{"formula": "Al2Ga2Yb (101) surface", "sg": "I4/mmm", "case": "Al-terminated, with Ga beneath", "xc": "r2SCAN", "work function Φ [eV]": 4.44}
{"formula": "CaPdIn4", "sg": "Cmcm", "case": "(112) surface, ending in In over Pd", "xc": "r2SCAN", "work function Φ [eV]": 3.94}
{"formula": "CuMnLaGe2 (101) surface", "sg": "I-4m2", "case": "terminated by half a layer of La, with Mn beneath", "xc": "r2SCAN", "work function Φ [eV]": 2.93}
{"formula": "ScBa2O4 (103) surface", "sg": "I4/mmm", "case": "terminated by half a layer of ScO, with Ba beneath", "xc": "r2SCAN", "work function Φ [eV]": 3.55}
{"formula": "In4Pd2Y5 (100) surface", "sg": "Pbam", "case": "Y-terminated, with In beneath", "xc": "r2SCAN", "work function Φ [eV]": 3.49}
{"formula": "Ru3PuB2 (10-10) surface", "sg": "P6/mmm", "case": "B-terminated, with 2 Ru beneath", "xc": "r2SCAN", "work function Φ [eV]": 5.23}
{"formula": "Fe21Mn2B6 (100) surface", "sg": "Fm-3m", "case": "terminated by half a layer of Mn, with B beneath", "xc": "r2SCAN", "work function Φ [eV]": 4.19}
{"formula": "SnCu4Sc (100) surface", "sg": "F-43m", "case": "Sc-terminated, with 2 Cu beneath", "xc": "r2SCAN", "work function Φ [eV]": 3.29}
{"formula": "Ti2Mo2C3", "sg": "C2/m", "case": "(100) surface, ending in C over TiMo", "xc": "r2SCAN", "work function Φ [eV]": 5.83}
{"formula": "Sb16Te3", "sg": "R-3m", "case": "(10-119) surface, ending in Sb16Te3 over Sb16Te3", "xc": "r²SCAN+rVV10", "work function Φ [eV]": 4.34}
{"formula": "WC-type WN (10-10) surface", "case": "N-terminated, with W beneath", "xc": "r2SCAN", "work function Φ [eV]": 5.03, "experimental value": "WN (phase not stated): work function = 5 eV"}
{"formula": "C12A7 electride (Al7Ca6O16)", "case": "(211) slab, O-terminated, with CaO, O and Ca beneath", "xc": "r2SCAN", "work function Φ [eV]": 3.18, "experimental value": "Al7Ca6O16 (I-43d): work function = 2.4 eV (electride C12A7:e-)"}
{"formula": "Co4Y3B4N3 (103) surface", "sg": "I4/mmm", "case": "terminated by half a layer of Y, with Y and Co beneath", "xc": "r2SCAN", "work function Φ [eV]": 2.99}
{"formula": "Ir5FeMg2B2 (100) surface", "sg": "P4/mbm", "case": "B-terminated, with Ir beneath", "xc": "r2SCAN", "work function Φ [eV]": 5.19}
{"formula": "Cu2CaF9 (01-11) surface", "sg": "P321", "case": "F-terminated, with F and F beneath", "xc": "r2SCAN", "remark": "The work function lies outside the usual range, so it may be wrong; The electron affinity lies outside the usual range, so it may be wrong", "work function Φ [eV]": 9.28}
{"formula": "TaInS2 (0001) surface", "sg": "P-6m2", "case": "terminated by half a layer of In, with S beneath", "xc": "r2SCAN", "work function Φ [eV]": 3.64}
{"formula": "Ca2NiO4", "sg": "I4/mmm", "case": "(101) surface, ending in O over Ca", "xc": "r2SCAN", "work function Φ [eV]": 5.45}
{"formula": "Zn4La (110) surface", "sg": "Cmcm", "case": "Zn-terminated, with 2 Zn beneath", "xc": "r2SCAN", "work function Φ [eV]": 3.71}
{"formula": "Al3Au2PtZrHf2 (011) surface", "sg": "Amm2", "case": "Hf-terminated, with Au beneath", "xc": "r2SCAN", "work function Φ [eV]": 3.69}
{"formula": "AlVZr (001) surface", "sg": "Imma", "case": "Zr-terminated, with 2 Al beneath", "xc": "r2SCAN", "work function Φ [eV]": 3.48}
{"formula": "ZnCuRhMg3Y3 (10-10) surface", "sg": "P-6", "case": "Zn-terminated, with Y beneath", "xc": "r2SCAN", "work function Φ [eV]": 3.57}
{"formula": "Cu2HgSnSe3S", "sg": "Cm", "case": "(110) surface, ending in Se over Cu", "xc": "r2SCAN", "work function Φ [eV]": 5.85}
{"formula": "SrPd2GaAl", "sg": "P4/nmm", "case": "(001) surface, ending in Sr over Al", "xc": "r2SCAN", "work function Φ [eV]": 2.21}
{"formula": "Ti6O2N (10-10) surface", "sg": "P-31m", "case": "Ti2O-terminated, with Ti2N beneath", "xc": "r2SCAN", "work function Φ [eV]": 3.22}
{"formula": "AgPd4Ba2Sb3 (100) surface", "sg": "P-4m2", "case": "BaPd2AgSb-terminated, with BaPd2Sb2 beneath", "xc": "r2SCAN", "work function Φ [eV]": 3.48}
{"formula": "AuO", "sg": "C2/c", "case": "(11-1) surface, ending in O over 3 Au", "xc": "r2SCAN", "work function Φ [eV]": 5.72}
{"formula": "Mo2C", "sg": "Pnnm", "case": "(100) surface, ending in half a plane of C over 2 Mo", "xc": "r2SCAN", "work function Φ [eV]": 5.08, "experimental value": "Mo2C (phase not stated): work function = 4.74 eV"}
{"formula": "ZrSc3O6 (001) surface", "sg": "P21/m", "case": "O-terminated, with ScO beneath", "xc": "r2SCAN", "work function Φ [eV]": 3.14}
{"formula": "Zr5C4N", "sg": "R-3m", "case": "(10-110) surface, ending in Zr5C4N over Zr5C4N", "xc": "r2SCAN", "work function Φ [eV]": 3.42}
{"formula": "FeN (331) surface", "sg": "F-43m", "case": "terminated by half a layer of N, with half a layer of Fe and N beneath", "xc": "r2SCAN", "work function Φ [eV]": 5.02}
{"formula": "Ru3ScC (110) surface", "sg": "Pm-3m", "case": "ScRuC-terminated, with 2 Ru beneath", "xc": "r2SCAN", "work function Φ [eV]": 3.89}
{"formula": "Sr2YbReO6", "sg": "Fm-3m", "case": "(111) surface, ending in half a plane of Yb over SrO3", "xc": "r2SCAN", "work function Φ [eV]": 2.33}